According to ωB97X-D3(BJ), the gas-phase protolysis TiH2CpCl + H2 → TiH3Cp + HCl has a Ti–Cl bond distance (reacting bond, first reactant) of 2.20 angstrom, a first-reactant Mayer bond order for the Ti–Cl bond that undergoes reaction of 1.08, a Hirshfeld charge q_Ti in reactant 1 of 0.34 e, an interatomic distance of the second reactant's H–H bond involved in the reaction of 0.76 angstrom and a Mayer bond order of the reactive hydrogen–hydrogen bond in reactant 2 of 1.00.
At the ωB97X-D3(BJ) level, the gas-phase ligand exchange Ti(CH3)2Cp2 + AlCl3 → Ti(CH3)Cp2Cl + Al(CH3)Cl2 shows a distance between the newly bonded Ti and Cl atoms in the first product of 2.32 angstrom, a Mayer bond index for the Ti-Cl bond formed in the first product of 1.06, a Hirshfeld atomic charge of titanium in product 1 of 0.32 e, a length of the newly formed Al–C bond in the second product of 1.93 angstrom, a Mayer bond order of the new Al-C bond in the second product of 1.13 and a Hirshfeld partial charge q(Al) in the second product of 0.56 e.